With r2SCAN meta-GGA, we obtain for Cr6 P4 Zr1 (P-6m2) a site moments (Zr) of 0.03 μB. Calculations on Co3 Cu1 Mg2 (R-3m) with r2SCAN meta-GGA yield a site moments (Mg) of -0.08 μB and a site moments (Co) of 1.73 μB. With r2SCAN meta-GGA, we obtain for Ag2 Ba4 Ga1 (R-3m) a site moments (Ga) of 0.08 μB. Calculations on Al1 Ba1 F6 (R-3m) with r2SCAN meta-GGA yield a site moments (F) of 0.16 μB. Calculations on Cu2 Mn1 S3 (C2/m) with r2SCAN meta-GGA yield a site moments (Mn) of 3.60 μB. Calculations on Fe1 Hf3 Te2 Zr3 (P-62m) with r2SCAN meta-GGA yield a site moments (Zr) of 0.05 μB and a site moments (Fe) of 1.60 μB. With r2SCAN meta-GGA, we obtain for Cu2 F8 K1 Sn1 (P-1) a site moments (Cu) of 0.42 μB. With r2SCAN meta-GGA, we obtain for GdGaF6 (R-3) a site moments (Gd) of 6.85 μB. Calculations on CuAmF6 (Fm-3m) with r2SCAN meta-GGA yield a site moments (Cu) of -0.89 μB, a site moments (Am) of 4.62 μB and a site moments (F) of -0.06 μB. With r²SCAN+rVV10, we obtain for Br8 Li2 Pu1 Sr1 (P-1) a site moments (Pu) of 4.02 μB. With r²SCAN+U, we obtain for Fe4 La5 Ni1 O15 (C2/m) a site moments (Ni) of 1.47 μB. Calculations on Cr1 Mn3 O6 (R-3) with r²SCAN+U yield a site moments (Mn) of 3.44 μB. With r²SCAN+U, we obtain for Cr1 La1 Mg1 O6 Sn1 (Pc) a site moments (Cr) of 2.41 μB. With r2SCAN meta-GGA, we obtain for Gd5 Rh3 (P63/mcm) a site moments (Rh) of -0.16 μB. Calculations on Ag2 Br6 Ce1 Cs1 (R3) with r²SCAN+U yield a site moments (Ce) of 1.01 μB. With r2SCAN meta-GGA, we obtain for Fe1 Ir1 Mn2 (I-4m2) a site moments (Fe) of 3.06 μB and a site moments (Ir) of 0.28 μB. Calculations on Cr2 Pt9 V1 (P4/mmm) with r2SCAN meta-GGA yield a site moments (V) of 1.41 μB and a site moments (Cr) of 3.15 μB. With r²SCAN+U+rVV10, we obtain for Cl6 Mg1 Tl1 V1 (C2/c) a site moments (V) of 1.75 μB. With r²SCAN+rVV10, we obtain for Ac3 Cs3 Pa1 S8 (R-3m) a site moments (Pa) of 0.92 μB. With r²SCAN+U, we obtain for Ca1 F6 In1 Mo1 (P-31c) a site moments (Mo) of 1.76 μB and a site moments (F) of 0.03 μB. With r²SCAN+U, we obtain for Mg2 Ni1 O6 Sb1 (P21/m) a site moments (Ni) of 1.11 μB. With r²SCAN+rVV10, we obtain for C13H20Br2N4Ni (P-1) a site moments (Ni) of 1.53 μB. With r²SCAN+rVV10, we obtain for Bi3 Ca2 La3 (P63/mcm) a site moments (Ca) of 0.13 μB, a site moments (La) of 0.18 μB and a site moments (Bi) of -0.04 μB. With r²SCAN+rVV10, we obtain for Br10 Co1 Lu6 (P-1) a site moments (Co) of -0.26 μB. With r2SCAN meta-GGA, we obtain for Ba4 Ca3 Sr1 (Pmn21) a site moments (Sr) of -0.03 μB. Calculations on Cs3NaZn2F9 (P-3m1) with r2SCAN meta-GGA yield a site moments (Zn) of 0.15 μB. With r²SCAN+U, we obtain for Ca1 Fe1 O6 Sn1 Sr1 (F-43m) a site moments (Fe) of 3.54 μB. With r2SCAN meta-GGA, we obtain for RbKPuF6 (P-31c) a site moments (Pu) of 3.51 μB. Calculations on LiCeSn2Br8 (P2/m) with r²SCAN+U yield a site moments (Ce) of 1.01 μB. With r²SCAN+U, we obtain for Mn2VO3(PO4) (Cm) a site moments (Mn) of 4.13 μB and a site moments (V) of 0.24 μB. With r²SCAN+U, we obtain for trirutile-type lithium hexafluoromolybdate(IV) a site moments (Mo) of 1.11 μB. With r²SCAN+rVV10, we obtain for C11H9CeN2O7 (P-1) a site moments (Ce) of 0.94 μB.